Within MACE-MPA-0 (machine-learned potential), zinc metasilicate ilmenite (-2.25% uniaxial strain parallel to [1-100]) is found to have an elastic strain energy of 4.196 meV atom⁻¹ and a stress along the uniaxial loading direction (positive for tension) of -6.295 GPa. Within DFT-HSE06, BeO (space group P42/mnm) (+4.5% biaxial strain in the (110) plane, other dimensions held) is found to have a calculated smallest direct gap of 8.172 eV. As measured, unstrained BeO (P63mc) has a band gap of 10.6 eV. trigonal Al4In2P3Sb3 (space group P3m1, no. 156) was studied in rMGGAC, where its hole eff. mass (directional harmonic avg.) equals 0.327 mₑ. monoclinic ordered Hf0.5Ti0.5TaN (space group Pm, no. 6) was studied in DFT-r2SCAN, where its electron-phonon mass enhancement parameter λ equals 0.238 and its average distance an electron travels between collisions at 300 K equals 8.996 nm.